DFT results

At the HSE06 hybrid DFT level, an oxygen interstitial in monoclinic HfO2 (spin state with total moment 1 μB for defect charge -1 and 0 μB for defect charge -2) (remark: one charge is never the lowest (negative U); such values missed their lab check) shows an emission linewidth at 0 K for electron capture by the -1 charge state of 0.63 eV.
According to HSE06 (relaxed in HSE06), oxygen vacancy (V_O) in low-density amorphous InGaZnO4 (ρ = 5.53 g/cm³) (mean across samples, EF at CBM, reservoir ½O2) (remark: a learned potential made the glass; not checked against measurements) has a sum of the lowest formation energy and the long-range migration barrier, charge +2 of 3.99 eV.
According to scalar-relativistic PBE0, an isolated pair of neutral N and Rh atoms (lowest electronic state found, relative to the separate atoms) (remark: not checked against measurements) has an energy relative to the separated atoms at R = 0.45 Å of 864.5 eV, an energy relative to the separated atoms at R = 0.5 Å of 642.5 eV, an energy relative to the separated atoms at R = 0.6 Å of 355.2 eV, an energy relative to the separated atoms at R = 0.7 Å of 191.6 eV, an energy relative to the separated atoms at R = 0.8 Å of 103.1 eV and an energy relative to the separated atoms at R = 0.9 Å of 55.33 eV.
At the rev-vdW-DF2 level, CH3CCHC(ads) on NiSi(111) with Ni/Si termination (remark: this method missed its lab check) shows a formation energy relative to CH4(g) and H2(g) of 3.79 eV.
According to HSE06-D3(BJ)//r²SCAN+rVV10 with a CCSD(T) cluster correction, the etch step (*N)2(*NH)SiF + HCl(g) → (*N)(*NH)SiClF + *NH (HCl breaking the Si-N back bond (to *N)) on OH/NH-terminated β-Si3N4(0001) (6.0 OH/nm², 6.0 NH/nm²) (computational cell spanning 1.50 nm² in the surface plane) (remark: r2SCAN+rVV10 missed its lab check on barriers; the surface is metastable, as it has a lower form) has an energy barrier from the adsorbed reactants to the transition state of 1.70 eV, a TS energy relative to isolated reactants of 1.44 eV, a reverse barrier from an intermediate of 0.17 eV and an overall energy barrier (largest rise from any state to a later one) of 1.70 eV.
At the HSE06 hybrid DFT level, a scandium dopant on an indium site in bixbyite In2O3 (lowest-energy configuration for each charge state) (remark: the supercell may bias an open shell's anisotropy; not checked against measurements) shows a lower bound over defect orientations of the formation energy change per unit tensile biaxial strain in the (001) plane, charge +1, Fermi level at VBM of -22 meV/%, a biaxial strain coefficient of the defect formation energy ((001) plane, tensile positive), highest value over all orientations, charge state +1, Fermi energy at the valence-band edge of 40 meV/%, a strain sensitivity of the defect formation energy under [110] uniaxial tensile stress, signed minimum over orientations (q = +1, Fermi level at VBM) of -9 meV/% and a formation energy change per unit tensile strain under [110] uniaxial stress, highest value over orientations, q = +1, EF at the valence band maximum of 26 meV/%.
At the r²SCAN+rVV10 level, ZrF4 on hydroxylated α-cristobalite SiO2(101) with 4.9 Q3 silanols per nm² (molecularly adsorbed at 0.61 per nm²) shows a net Bader charge of the adsorbate of -0.06 e and an adsorption-induced vacuum level shift of 0.55 eV.
According to transition-state theory on ωB97M-V//r²SCAN+rVV10 (no better than guessing on published processes), the initial uptake of HfCl4 after the inhibitor acetic acid (100 Pa; a layer with a one-molecule gap in each cell wherever it stays) on amorphous Si3N4 with 4.3 NH2/nm² and 4.3 NH/nm² vs amorphous SiO2 with 4.1 OH/nm² (precursor gas at 10 Pa) (remark: r2SCAN+rVV10 missed its lab check on sticking probabilities; first steps on ideal surfaces, not a film's selectivity; one patch of a glass that a learned potential made; the slab has a lower form; this approach missed its lab check on selectivity; uptake on Si3N4 may be too high; uptake on SiO2 may be too low) has a decadic logarithm of the uptake rate ratio r(Si3N4)/r(SiO2) at 150 °C of 0.0 and a decadic logarithm of the uptake rate ratio r(Si3N4)/r(SiO2) at 250 °C of 0.2.
According to HSE06 at r²SCAN's lattice, the zinc-carbon pair (Zn_Al–C_Al) in α-Al2O3 (charge +2, C1 symmetry, local vibrational mode: the 3rd highest of 3, mostly of atoms other than the defect's C) (remark: its lab check passed, but had no case like this) has a harmonic vibrational frequency of 1083 cm-1.
According to transition-state theory on optB88-vdW//r²SCAN+rVV10, the reaction benzaldehyde → C7H5O* + H* (by C-H scission) on Mo (110), bare (supercell area 1.12 nm², p_gas = 10 Pa) (remark: r2SCAN+rVV10 missed its lab check on sticking probabilities; assumes that the H is carried off) has a log10 of the site-normalised net rate (s⁻¹) at 150 °C, parallel reactions not considered of 4.4, a log10 of the site-normalised net rate (s⁻¹) at 250 °C, parallel reactions not considered of 4.3, a log10 of the site-normalised net rate (s⁻¹) at 350 °C, parallel reactions not considered of 4.3 and a log10 of the site-normalised net rate (s⁻¹) at 450 °C, parallel reactions not considered of 4.3.
According to CCSD(T) with measured sublimation enthalpies and rev-vdW-DF2's formation energy of the solid, the reaction 13 Al(CH3CH(CH2)CH3)3(g) + 3 TiCl4(g) → Ti3Al(s) + 12 Al(CH3CH(CH2)CH3)2Cl(g) + 15/2 CH3CH(CH3)CH3(g) + 15/2 CH3C(CH2)CH3(g) has a ΔHr at 298 K of -2.94 eV.
At the optB88-vdW//rev-vdW-DF2 level, the reaction SiH2Br2* → SiHBr2* + H* on Si-terminated NbSi2(10-12) (remark: not checked against measurements) shows a ΔE_rxn (species adsorbed separately) of -0.43 eV.
According to PBEsol ΔSCF on r²SCAN+rVV10 geometries, an N atom (in C8H24N4Ta; bonded to 2 C and Ta; one of 3 alike) of reacted Ta(NMe2)5 (split into C6H18N3Ta (on Si) and 2 × C2H6N (on Si)) on clean Si(100)-p(2×2) surface with asymmetric dimers (at a coverage of 0.85/nm²) (remark: not checked against measurements; other products may be lower) has a core-level N 1s binding-energy shift (relative to N bonded to 2 C and Ta in gaseous Ta(NMe2)5, the mean over its unlike such atoms) of 1.36 eV.
At the harmonic transition-state theory on r²SCAN+rVV10//rev-vdW-DF2 level, the reaction Cu(acac)2* → Cu(CH3C(O)CHC(CH2)O)(acac)* + H* on Al-terminated θ-CuAl2(001) precovered with 2.7 C2H5 per nm² (1.83 nm² cell, acac: acetylacetonate) (remark: the same calculation in rev-vdW-DF2 missed its lab check on clean surfaces' barriers; the surface itself rearranges; may be too fast, as any rise to the separated fragments isn't counted) shows a log10 of the reactive uptake coefficient at 300 °C, excluding site blocking by the layer of 0.0.
At the HSE06 hybrid DFT level, intralayer Sn interstitial in free-standing monolayer 1T-SnSe2 (remark: depends on the cell's size; the same atoms are lower as another defect; not checked against measurements) shows a q = 0 formation energy w.r.t. α-Sn of 1.10 eV, a formation energy of the neutral defect under Sn-rich conditions of 1.10 eV and a formation energy of the neutral defect under Se-rich conditions of 2.32 eV.
At the RPBE on r²SCAN+rVV10 geometries level, a shorted capacitor of tetragonal (P4mm) KNbO3 (001) between Pd(001) electrodes (17 cation planes thick, ending in NbO2, fcc Pd strained to fit the film, abrupt single-domain model) (remark: the same calculation in r2SCAN+rVV10 missed its lab check; sensitive to the k-mesh; carriers spilled into the film in r2SCAN+rVV10, so barriers and fields reflect a pinned band edge, not the interface; includes any change in the interface's bonding) shows an electron barrier with polarization pointing away from the electrode minus that with it pointing toward the electrode of 0.35 eV.
According to r2SCAN meta-GGA, layered hexagonal GaN doped with 25 cat% Er, held flat (0 GPa, Ga36Er12N48 quasirandom supercell, single configuration) (remark: not checked against measurements) has a relative energy (wurtzite phase = 0) of 317.0 meV per formula unit.
At the r²SCAN + harmonic transition-state theory level, a Si3≡Si• dangling bond near the Si2N2O/Si(001) interface (1.0 Å into the Si from interface 2, total charge -1, reaction: Si-H → H in one of that atom's back bonds) (remark: one path at one site in one model; a carrier stays in the bands, so the reacting atoms have another charge; only H's modes are counted; no tunnelling; the same calculation in HSE06 missed its lab check) shows a hydrogen-to-deuterium isotope effect on the forward reaction rate at 125 °C of 1.9, a hydrogen-to-deuterium isotope effect on the forward reaction rate at 400 °C of 1.6, a kinetic isotope effect on the reverse rate constant, kH/kD, at 125 °C of 1.4 and a kinetic isotope effect on the reverse rate constant, kH/kD, at 400 °C of 1.4.
At the HSE06 hybrid DFT level, CH3 on S's site in free-standing monolayer 2H-MoS2 shows a most positive thermodynamically stable charge of 1 e and a most negative thermodynamically stable charge of -1 e.
At the r²SCAN+rVV10 level, Al-doped anatase TiO2 with 2 Al substituting for Ti and 1 oxygen vacancy per 12 formula units (stress-free P1 structure, one SQS configuration) (remark: not checked against measurements) shows an average bond length dav of Ti of 1.923 Å, a shortest bond distance involving titanium of 1.751 Å, a Ti-site ECoN of 5.5, a maximum Ti displacement from the ideal position of 0.32 Å, an average bond length dav of Al of 1.868 Å and a shortest bond distance involving aluminum of 1.770 Å.
According to scalar-relativistic r²SCAN, an isolated system of one neutral boron atom and one neutral thallium atom (different orbitals for different spins, lowest state found) has a ⟨S²⟩ at 0.2 Å of 0.00, a ⟨S²⟩ at 0.25 Å of 0.00, a ⟨S²⟩ at 0.3 Å of 0.00, a ⟨S²⟩ at 0.35 Å of 0.00, a ⟨S²⟩ at 0.4 Å of 0.00 and a ⟨S²⟩ at 0.45 Å of 0.00.
At the HSE06 hybrid DFT level, yttrium- and fluorine-doped tetragonal HfO2 (space group P42/nmc) with Y on 12.5% of the cation sites and F on 6.25% of the anion sites (0 GPa, Hf28Y4O60F4 quasirandom supercell, single configuration) (remark: not checked against measurements; the tetragonal cell is distorted, and is tetragonal only on average) shows a shortest lattice parameter of the pseudocubic cell of 5.104 Å, a pseudocubic lattice parameter bpc, with apc ≤ bpc ≤ cpc of 5.122 Å and a largest of the three pseudocubic cell lengths of 5.250 Å.
At the ωB97M-V/SMD//B3LYP-D4 level, the second intermediate in the aqueous cleavage of the Si-N bond of Si(NH2)3-NH2 (a cluster model of silicon nitride) by acid hydrolysis with H3O⁺ (3 further explicit waters, etchant at 1 mol/L, associative path; at this point: adduct) shows a Si(central)–N(leaving) Wiberg index of 0.43, a central Si atomic charge (IAO) of 1.74 e, a q_IAO(leaving N) of -0.76 e and a Wiberg bond index (WBI) for the new Si-O bond of 0.72.
At the transition-state theory on rev-vdW-DF2//r²SCAN+rVV10 level, the reaction [C4H7O]* + HfCl4 → Cl* + [C4H7O]HfCl3* at a full inhibitor layer of butanal (bound by butanal → C4H7O* + ½ H2; 6.1 per nm²), less one molecule per cell, on Co (0001), bare (supercell area 1.47 nm², p_gas = 10 Pa) (remark: not checked against measurements; from a constrained structure, not a true saddle; the product can fall back, so it assumes a further step that takes 1 s; the reference layer relaxed to a lower form; the top may be a constrained point on the way into the layer; with estimated vibrations) shows a log10 of the site-normalised net rate (s⁻¹) at 150 °C, parallel reactions not considered of -9.0, a log10 of the site-normalised net rate (s⁻¹) at 250 °C, parallel reactions not considered of -7.3 and a log10 of the site-normalised net rate (s⁻¹) at 350 °C, parallel reactions not considered of -7.2.
According to binary-encounter-Bethe (BEB) theory on Hartree-Fock orbitals with an ωB97M-V threshold, gaseous Rh(OH) (name: hydroxorhodium) (remark: not checked against measurements; Hartree-Fock's electronic state may differ from DFT's) has a total EI cross section (70 eV) of 8.05 Å², a total EI cross section (100 eV) of 8.02 Å², a total EI cross section (200 eV) of 6.72 Å², a total EI cross section (500 eV) of 4.15 Å² and a total EI cross section (1000 eV) of 2.57 Å².
At the ωB97M-V//ωB97X-D3(BJ) level, the gas-phase dissociation SiH2(nPr) → SiH(nPr) + H (remark: not checked against measurements) shows a bond dissociation energy D_0 of 2.73 eV.
At the r²SCAN with a full core hole level, an O atom (neighbours Zn at 1.92 Å (which has 4 O), Zn at 2.01 Å (4 O), Zn at 2.04 Å (4 O), In at 2.09 Å (6 O)) in amorphous In-Zn-O with In:Zn = 1:3 (defect-free, melt-quenched sample 3, broadened by 1 eV, energy scale aligned to the experimental peak of ZnO) (remark: such values missed their lab check; a learned potential made the glass) shows an O K-edge absorption onset at a cross section of 0.25 Mb of 531.85 eV, an O K-edge XAS centroid (528–548 eV) of 538.67 eV, an O K-edge XAS peak position (1st of 3 peaks) of 534.2 eV, an E_peak (O K-edge XAS, 2nd of 3 peaks) of 536.1 eV and an E_peak (O K-edge absorption, peak 3 of 3) of 538.5 eV.
At the DFT (PBEsol) level, substitutional Pb at the Σ5(210)[001] symmetric tilt grain boundary in fcc Al (one Pb atom per 0.18 nm² of GB area, tension normal to the GB at 0 K, lateral lattice parameters fixed, 32-site bicrystal, minimum width 4.0 Å, GB spacing 15 Å) (remark: not checked against measurements; usually a few % past an instability) shows an ideal tensile strength (ITS, max. normal stress) of 6.4 GPa.
According to HISS, a gold dopant on a gallium site in GaN (gallium nitride) (spin state with total moment 1 μB for defect charge -1 and 0 μB for defect charge -2) (remark: such values missed their lab check) has a photon energy of vertical emission on electron capture at charge -1, if radiative of 0.87 eV, a vertical defect-to-conduction-band transition energy, initial charge -2 of 2.07 eV, a vertical emission energy for radiative capture of a hole by the defect in charge state -2 of 1.98 eV and a vertical absorption energy for exciting a valence band electron to the defect at charge -1 of 3.19 eV.
At the RPBE level, the zirconium adatom on the aluminum/zirconium-terminated (110) face of L1_2-ordered Zr3Al (bulk-truncated surface, most stable termination) (remark: not checked against measurements; its lowest form is Zr on Al's site plus Al adatom; this ideal face wouldn't be stable in equilibrium) shows an effective energy of formation at 300 °C with respect to the bulk stoichiometric crystal of 0.26 eV.
At the G0W0 from r²SCAN + r²SCAN relaxation energies level, a molybdenum dopant on an aluminum site in AlN (aluminum nitride) (remark: less sure for a partly filled d or f shell; an unsure finite-size correction; the host's gap may be too narrow; not converged with the cell's size; not checked against measurements) shows a (3+/2+) level relative to the valence band maximum of 1.36 eV.
According to rev-vdW-DF2, Al(Me-amd)(CH3)2 adsorbed on Al/Rh-terminated RhAl(110) (Me-amd: N,N'-dimethylacetamidinate) has a C–C bond length in the adsorbate of 1.51 Å and a r(Al–N) within the adsorbate of 2.09 Å.